Simulation summary

Sc9ZrIn2 in P4/mmm by MS-PBEl => density of states within about 0.4 eV of the Fermi energy 1.282 states/eV per atom
Ti<sub>3</sub>Se<sub>5</sub>Te in P31m, no. 157 by r2SCAN+D3(BJ) => density of states within about 0.4 eV of the Fermi energy 0.347 states/eV per atom